First-principles data

crystal	symmetry	system	theory	remark	result
ordered Zn2Ge0.5Si0.5O4	I-4	under uniaxial strain of +2% in the [110] direction	DFT (PBE)	-	cell volume per atom 12.2 Å3/atom
Sc2TaVO8	I-4	-	vdW-DF2	-	calculated direct band gap 2.520 eV
GeSi2	P-3m1	-2% biaxial strain in the (0001) plane	DFT-LDA	without LO-TO splitting	highest Γ-point phonon frequency 514 cm⁻¹
ordered YSc0.5In0.5N2	R3m	(0001) in-plane biaxial strain of -3.6%, no out-of-plane cell relaxation	SevenNet-l3i5 (machine-learned potential)	-	ΔE vs. the undeformed cell 50.56 meV/atom; average in-plane stress (σxx + σyy)/2 (tensile > 0) -17.74 GPa
TaSe2	-	freestanding sheet	DFT (PBEsol)	-	mean nearest-neighbour distance 2.587 angstrom; vertical distance between the top and bottom atoms 3.340 angstrom; lattice parameter a 3.422 angstrom; ⟨dNN⟩ (Ta site, 6-fold coordination) 2.587 angstrom
SnCO4	Cc	(001) plane strained biaxially by -1%	LAK	-	calculated band gap 3.04 eV
delta1-MoN	-	-	optB86b-vdW	doubtful: it includes the strain energy of another functional's geometry	ΔE relative to the NiAs-type structure 85.82 meV/atom
AlCr2VO6	R3	(0001) plane strained biaxially by +2%	HSEsol	not the ground state	net magnetization 0.80 μB per atom